formula & space group & functional & result \\
\hline
Ir3 La2 Ni1 Sb4 & P-4m2 & r2SCAN meta-GGA & ρλ along the worst axis 32.7 ×10⁻¹⁶ Ω m² \\
N2 Se1 Sn1 Ti4 & P-6m2 & r2SCAN meta-GGA & elastic tensor component C$_{11}$ 280 GPa; elastic tensor component C$_{12}$ 101 GPa; elastic tensor component C$_{13}$ 92.0 GPa; elastic tensor component C$_{33}$ 300 GPa; elastic tensor component C$_{44}$ 102 GPa \\